Task: estimate the PBE0-D3(BJ)//ωB97X-D3(BJ) result for the gas-phase dissociative ionization e⁻ + InMe(AsH3) → In(AsH3) + CH3⁺ + 2 e⁻ (remark: not checked against measurements).
Answer: reaction threshold energy from thermochemistry at 0 K 12.17 eV

Task: estimate the CCSD(T)//ωB97X-D3(BJ) result for H⁻ production by DEA to gas-phase GeH$_2$F with GeHF as the neutral fragment (remark: not checked against measurements).
Answer: reaction threshold energy from thermochemistry at 0 K 1.12 eV

Task: estimate the PBE0-D3(BJ)//ωB97X-D3(BJ) result for the gas-phase dissociative ionization e⁻ + Ta(iPr)Cl4 → Ta(iPr)Cl3 + Cl⁺ + 2 e⁻ (remark: not checked against measurements).
Answer: reaction threshold energy from thermochemistry at 0 K 16.81 eV

Q: What does r2SCAN-D4//ωB97X-D3(BJ) give for the gas-phase dissociative electron attachment e⁻ + Ti(NMe2)4 → Ti(NMe2)3⁻ + NMe2 (remark: not checked against measurements; a ground state's spin is unsure)?
A: The reaction threshold energy from thermochemistry at 0 K is 3.32 eV.

Task: estimate the B2GP-PLYP-D3(BJ)//ωB97X-D3(BJ) result for electron-impact cracking of YBr$_2$(NH$_2$) gas to YBr(NH$_2$)⁺ + Br + 2e⁻ (remark: not checked against measurements).
Answer: reaction threshold energy from thermochemistry at 0 K 10.76 eV

Q: What does PBE0-D3(BJ)//ωB97X-D3(BJ) give for the gas-phase dissociative electron attachment e⁻ + AlMe2(SiCl3) → AlMe2 + SiCl3⁻ (remark: not checked against measurements)?
A: The reaction threshold energy from thermochemistry at 0 K is 0.28 eV.

Task: estimate the r2SCAN-D4//ωB97X-D3(BJ) result for the gas-phase dissociative electron attachment e⁻ + ZnMe2(NHMe2) → ZnMe(NHMe2) + CH3⁻ (remark: not checked against measurements).
Answer: reaction threshold energy from thermochemistry at 0 K 3.07 eV

Task: estimate the B2GP-PLYP-D3(BJ)//ωB97X-D3(BJ) result for the gas-phase dissociative electron attachment e⁻ + HfI(NMe2)3 → Hf(NMe2)3⁻ + I (remark: not checked against measurements).
Answer: reaction threshold energy from thermochemistry at 0 K 4.22 eV

Q: What does r2SCAN-D4//ωB97X-D3(BJ) give for the gas-phase ion-pair formation e⁻ + InH3(OMe2) → InH2(OMe2)⁺ + H⁻ + e⁻ (remark: not checked against measurements)?
A: The reaction threshold energy from thermochemistry at 0 K is 8.01 eV.

Task: estimate the PBE0-D3(BJ)//ωB97X-D3(BJ) result for the dissociation of an isolated AlCl3(CO) molecule into AlCl2(CO) and Cl⁻ upon capture of a free electron (remark: not checked against measurements).
Answer: reaction threshold energy from thermochemistry at 0 K 1.31 eV

Q: What does r2SCAN-D4//ωB97X-D3(BJ) give for the gas-phase dissociative ionization e⁻ + TiCl2Br2 → TiClBr2 + Cl⁺ + 2 e⁻ (remark: not checked against measurements)?
A: The reaction threshold energy from thermochemistry at 0 K is 17.19 eV.

Q: What does B2GP-PLYP-D3(BJ)//ωB97X-D3(BJ) give for the gas-phase dissociative electron attachment e⁻ + tBuI → CH3CICH3⁻ + CH3 (parent molecule: tert-butyl iodide) (remark: not checked against measurements)?
A: The reaction threshold energy from thermochemistry at 0 K is 2.82 eV.

Q: What does r2SCAN-D4//ωB97X-D3(BJ) give for the gas-phase ion-pair formation e⁻ + SiF2(NHtBu) → SiF(NHtBu)⁺ + F⁻ + e⁻ (remark: not checked against measurements)?
A: The reaction threshold energy from thermochemistry at 0 K is 9.87 eV.

Q: What does PBE0-D3(BJ)//ωB97X-D3(BJ) give for the gas-phase dissociative ionization e⁻ + SiI(OMe)3 → Si(OMe)3⁺ + I + 2 e⁻ (remark: not checked against measurements)?
A: The reaction threshold energy from thermochemistry at 0 K is 9.74 eV.

Q: What does B2GP-PLYP-D3(BJ)//ωB97X-D3(BJ) give for the gas-phase dissociative electron attachment e⁻ + InMe(O2CH) → InMe + O2CH⁻ (remark: not checked against measurements)?
A: The reaction threshold energy from thermochemistry at 0 K is -0.51 eV.

Q: What does CCSD(T)//ωB97X-D3(BJ) give for the gas-phase dissociative electron attachment e⁻ + SbH2(vinyl) → SbH(vinyl)⁻ + H (remark: not checked against measurements)?
A: The reaction threshold energy from thermochemistry at 0 K is 1.39 eV.

Q: What does r2SCAN-D4//ωB97X-D3(BJ) give for the electron-induced dipolar dissociation of gaseous TiF$_4$(CO) into F⁻ and TiF$_3$(CO)⁺ (remark: not checked against measurements)?
A: The reaction threshold energy from thermochemistry at 0 K is 10.41 eV.

Task: estimate the B2GP-PLYP-D3(BJ)//ωB97X-D3(BJ) result for the gas-phase ion-pair formation e⁻ + IrCp(CO)(OH2) → IrCp(OH2)⁻ (as loosely held pieces) + CO⁺ + e⁻ (remark: not checked against measurements).
Answer: reaction threshold energy from thermochemistry at 0 K 16.51 eV

Q: What does B2GP-PLYP-D3(BJ)//ωB97X-D3(BJ) give for the gas-phase ion-pair formation e⁻ + C2H5 → C2H4⁺ + H⁻ + e⁻ (parent molecule: ethyl radical) (remark: not checked against measurements)?
A: The reaction threshold energy from thermochemistry at 0 K is 11.29 eV.

Task: estimate the ωB97M-V//ωB97X-D3(BJ) result for the gas-phase dissociative ionization e⁻ + Zr(NEt2)2 → Zr(NEt2)⁺ (rearranged) + NEt2 + 2 e⁻ (remark: not checked against measurements; a ground state's spin is unsure; spin-contaminated).
Answer: reaction threshold energy from thermochemistry at 0 K 9.35 eV

Task: estimate the r2SCAN-D4//ωB97X-D3(BJ) result for O⁺ fragment ion production via e⁻ + VO$_2$(OH) → VO(OH) + O⁺ + 2e⁻ in the gas phase (remark: not checked against measurements).
Answer: reaction threshold energy from thermochemistry at 0 K 19.97 eV

Task: estimate the PBE0-D3(BJ)//ωB97X-D3(BJ) result for ZrCl$_3$(AsH$_3$)⁻ formation by electron attachment to gas-phase ZrCl$_4$(AsH$_3$) with loss of a neutral chlorine atom (remark: not checked against measurements).
Answer: reaction threshold energy from thermochemistry at 0 K 3.28 eV

Q: What does CCSD(T)//ωB97X-D3(BJ) give for the gas-phase ion-pair process e⁻ + Ti(SH)$_3$ → Ti(SH)$_2$⁺ + SH⁻ + e⁻ (remark: not checked against measurements)?
A: The reaction threshold energy from thermochemistry at 0 K is 8.74 eV.

Q: What does r2SCAN-D4//ωB97X-D3(BJ) give for the gas-phase dissociative ionization e⁻ + Ru(NH2)2 → Ru(NH2) + NH2⁺ + 2 e⁻ (remark: not checked against measurements; a ground state's spin is unsure)?
A: The reaction threshold energy from thermochemistry at 0 K is 14.29 eV.

Task: estimate the PBE0-D3(BJ)//ωB97X-D3(BJ) result for the gas-phase dissociative electron attachment e⁻ + HfCl4(OMe2) → HfCl3(OMe2) + Cl⁻ (remark: not checked against measurements).
Answer: reaction threshold energy from thermochemistry at 0 K 1.54 eV

Task: estimate the B2GP-PLYP-D3(BJ)//ωB97X-D3(BJ) result for electron ionization of gaseous TaO$_2$(OH) with neutral loss of TaO$_2$ to leave OH⁺ and 2 free electrons (remark: not checked against measurements).
Answer: reaction threshold energy from thermochemistry at 0 K 17.83 eV

Task: estimate the r2SCAN-D4//ωB97X-D3(BJ) result for the gas-phase dissociative ionization e⁻ + BH3(py) → BH2(py) + H⁺ + 2 e⁻ (py: pyridine) (remark: not checked against measurements).
Answer: reaction threshold energy from thermochemistry at 0 K 16.44 eV

Task: estimate the r2SCAN-D4//ωB97X-D3(BJ) result for the gas-phase dissociative ionization e⁻ + Zn(allyl)Me → Zn(allyl) + CH3⁺ + 2 e⁻ (remark: not checked against measurements).
Answer: reaction threshold energy from thermochemistry at 0 K 12.94 eV

Task: estimate the PBE0-D3(BJ)//ωB97X-D3(BJ) result for the gas-phase dissociative electron attachment e⁻ + AlH(OMe) → Al(OMe) + H⁻ (remark: not checked against measurements).
Answer: reaction threshold energy from thermochemistry at 0 K 0.89 eV

Task: estimate the r2SCAN-D4//ωB97X-D3(BJ) result for the gas-phase ion-pair formation e⁻ + SiF(NMe2)2 → Si(NMe2)2⁺ + F⁻ + e⁻ (remark: not checked against measurements).
Answer: reaction threshold energy from thermochemistry at 0 K 8.83 eV

Q: What does CCSD(T)//ωB97X-D3(BJ) give for the gas-phase ion-pair process e⁻ + Ta(OH)$_2$ → Ta(OH)⁺ + OH⁻ + e⁻ (remark: not checked against measurements; a ground state's spin is unsure)?
A: The reaction threshold energy from thermochemistry at 0 K is 10.99 eV.

Task: estimate the r2SCAN-D4//ωB97X-D3(BJ) result for the gas-phase dissociative ionization e⁻ + Ta(NtBu)Cl3 → TaCl3 + NtBu⁺ (rearranged) + 2 e⁻ (remark: not checked against measurements; a ground state's spin is unsure).
Answer: reaction threshold energy from thermochemistry at 0 K 12.04 eV